Calculated properties

formula & symmetry & system & theory & remark & result \\
\hline
BeSnP₂ & I-42d & - & r²SCAN & - & temperature coefficient of the band gap at 300 K -0.26 meV/K; zero-point motion correction to the bandgap -66 meV; band gap renormalization at 300 K -115 meV; change in band gap from 0 to 300 K -49 meV; directionally averaged high-frequency permittivity 9.80 \\
AgCd2AlO4 & I-42m & holes & r²SCAN + SOC & The undoped crystal's own electrons and holes change the coefficient by 10 μV/K or more up to 10¹⁸ per cm³ at 300 K, up to 10²⁰ at 600 K and up to 10²⁰ at 900 K, and the second set's often at heavier doping and lower temperature too. Those values, of which some even have their sign reversed, hang on the gap, and on giving electrons and holes the same relaxation time. r2SCAN usually makes a gap too narrow. HSE06 gives these bands a gap of 1.34 eV & maximum power factor divided by relaxation time at 300 K 25 ×10¹⁰ W/(m K² s); maximum power factor divided by relaxation time at 600 K 40 ×10¹⁰ W/(m K² s); maximum power factor divided by relaxation time at 900 K 40 ×10¹⁰ W/(m K² s) \\